Calculated properties

Formula & Symmetry & System & Theory & First-shell Th bond distance (max.) [Å] & Mean ε$_{trans}$ [%] \\
\hline
TiZrThO$_6$ & Cm & uniaxially strained by -0.8% along [100] & hybrid DFT (HSE06) & 2.356 & 0.276 \\